DFT results

| crystal | space group | theory | E_f [eV per atom] |
|---|---|---|---|
| Pt3SrBa5 | No. 10 | DFT-r2SCAN | -0.7 |